First-principles data

CdMgSrP2 in Cm, (201) face; DFT-PBEsol; surface energy γ: 0.6 J/m²
AlYSr2Li4SiN6 in Cm; r2SCAN+U ΔSCF, scaled to measurement; predicted lowest Ce³⁺ 4f → 5d excitation energy: 1.78 eV
Ga16CdY7 in P6/mmm, (11-20) face; DFT-r2SCAN; surface energy γ: 1.2 J/m²
Hf4GaSn2N2 in P63/mmc; DFT-r2SCAN; theoretical density: 10.76 g/cc; E_compound − E_competing phases: 132 meV atom⁻¹; cohesive energy per atom: 5.89 eV atom⁻¹; N(E_F): 0.39 per eV per atom
NaCaAsO4 in Cmcm; r2SCAN+rVV10; enthalpy of formation: -2.3 eV atom⁻¹
Zr9Ce3C8N4 in Pmm2; DFT-r2SCAN; theoretical density: 7.01 g/cc; E_compound − E_competing phases: 47 meV atom⁻¹; cohesive energy per atom: 7.19 eV atom⁻¹; N(E_F): 0.33 per eV per atom
Au4K3Te4 in P6_3/mmc; DFT-r2SCAN; bulk modulus: 29 GPa
AuNaCl4 in Cmc2_1; DFT-r2SCAN; enthalpy of formation: -1.0 eV atom⁻¹
NiV2O6 in C2/m, (20-3) surface; r2SCAN+U+rVV10; surface energy γ: 0.9 J/m²
Sn2TlMg2As5 in P1, Ge_{Tl} defect; the study of a defect (r2SCAN, against HSE06's band edges); ΔH_f of the defect at E_F = E_VBM + E_g/2 in its most favorable growth limit: -0.89 eV
PaInN2 in R3m; DFT-r2SCAN; net spin moment: 0.0 μ_B/atom
HgF2·H2O in P4/nmm; r2SCAN+rVV10; enthalpy of formation: -1.3 eV atom⁻¹
Ca2SbI in R-3m; DFT-HSE06; p-type Fermi surface complexity factor calculated with the HSE06 hybrid functional: 1.0; smallest principal hole effective mass (HSE06): 0.46 m_0; HSE06 hole effective mass along the heaviest direction: 1.76 m_0; smallest HSE06-calculated vertical energy distance from the hole band to the next band near the VB edge: 0.29 eV; assured p-type complexity factor at the HSE06 level: 1.0; assured hole density-of-states effective mass (HSE06): 0.61 m_0
CdHgPt4B2 in I-42m; DFT-PBEsol; enthalpy of formation: -0.2 eV atom⁻¹
SnIn17GdSe8S9 in P3m1; DFT-HSE06; theoretical E_g: 1.1 eV
K5SbH3I in P4mm; r2SCAN+rVV10; theoretical density: 2.50 g/cc; E_compound − E_competing phases: 32 meV atom⁻¹